Computed values

rVV10 gives Ca4BiTeSBr in I-4m2 a mixing enthalpy with respect to I4/mmm Ca4BiTe2Br and I4/mmm Ca4BiS2Br of 2.288 meV per atom.